Computed values

pristine surface of amorphous InGaZnO4, surface Ga atom (bonded to 3 O, and to N of the adsorbate; 1.9 Å below the adsorbate-free surface's top heavy atom) beside intact adsorbed Ta(NMe2)5, surface coverage 0.86 nm⁻²
functional: r2SCAN ΔSCF on r2SCAN+rVV10 geometries
remark: its lab check passed, but had no case like this; one small patch, and a learned potential made the glass; partly dissociated, with a bond stretched by over 18%; at best metastable, as a reacted form is lower; a bond of the surface opens
binding energy offset of the gallium 2p3/2 photoemission peak from the substrate's own peak: -0.19 eV
initial-state contribution to the Ga 2p3/2 core-level shift relative to the substrate peak: -0.14 eV
final-state contribution to the Ga 2p3/2 core-level shift relative to the substrate peak: -0.05 eV